According to r2SCAN, a (011) slab of orthorhombic Li₃AuCdAlAs₃ [C222₁] has an E_vac − E_VBM of 4.5 eV.

At the r²SCAN+rVV10 level, the (100) surface of defect chalcopyrite CdAl2Te4 [I-4] shows an E_vac − E_VBM of 5.6 eV.

At the r2SCAN level, a (11-20) slab of rhombohedral Li₂Ta₂TeO₉ [R3c] shows an E_vac − E_VBM of 7.7 eV.

According to r2SCAN, the (100) surface of CdAl3Sb4 [I-42m] has an E_vac − E_VBM of 5.1 eV.

At the r2SCAN level, a (11-20) slab of trigonal GaGeP [P3m1] shows an E_vac − E_VBM of 5.2 eV.

At the r2SCAN level, a (010) slab of monoclinic LaSc₃Te₆ [C2/m] shows an E_vac − E_VBM of 5.5 eV.

According to r2SCAN, the (101) surface of NaLiTlBi [P4/nmm] has an E_vac − E_VBM of 3.6 eV.

At the r2SCAN level, a (111) slab of cubic Ga₄GeS₄ [Pa-3] shows an E_vac − E_VBM of 6.0 eV.

At the r²SCAN+rVV10 level, a (10-11) slab of hexagonal LiSrP [P6₃/mmc] shows an E_vac − E_VBM of 2.6 eV.

At the r2SCAN level, a (10-14) slab of rhombohedral SrGa₂N₂ [R-3m] shows an E_vac − E_VBM of 2.7 eV.

At the r²SCAN+rVV10 level, the (0001) surface of Bi2CdTe4 [R-3m] shows an E_vac − E_VBM of 5.5 eV.

According to r²SCAN+rVV10, the (10-14) surface of MgB2N2 [R-3m] has an E_vac − E_VBM of 2.4 eV.

According to r2SCAN, a (0001) slab of rhombohedral Sc₆WO₁₂ [R-3] has an E_vac − E_VBM of 8.0 eV.

At the r²SCAN+rVV10 level, a (11-20) slab of rhombohedral ZnGe₂Se [R3m] shows an E_vac − E_VBM of 5.1 eV.

According to r2SCAN, a (111) slab of triclinic Bi₂O(SeO₄)₂ [P-1] has an E_vac − E_VBM of 8.4 eV.

According to r2SCAN, a (11-20) slab of hexagonal YInO₃ [P6₃cm] has an E_vac − E_VBM of 6.0 eV.

According to r2SCAN, a (01-12) slab of rhombohedral Sr₂MgTeO₆ [R-3m] has an E_vac − E_VBM of 5.0 eV.

According to r2SCAN, a (110) slab of tetragonal La₂YGa₃Al₂O₁₂ [I4₁/acd] has an E_vac − E_VBM of 6.3 eV.

According to r²SCAN+rVV10, a (001) slab of orthorhombic La₂ZrS₅ [Pnma] has an E_vac − E_VBM of 6.2 eV.

At the r2SCAN level, a (110) slab of orthorhombic Cs₃GaSb₂ [Immm] shows an E_vac − E_VBM of 2.2 eV.

At the r2SCAN level, a (100) slab of tetragonal CsRbLuGaO₄ [I-4] shows an E_vac − E_VBM of 3.4 eV.

At the r2SCAN level, a (100) slab of NaCl-type CaTe shows an E_vac − E_VBM of 4.8 eV.

According to r2SCAN, a (100) slab of monoclinic Ni₂Al₂O₇ [C2/m] (spin polarisation off) has an E_vac − E_VBM of 8.3 eV.

At the r²SCAN+U level, a (100) slab of pyrochlore-type WO₃ shows an E_vac − E_VBM of 8.8 eV.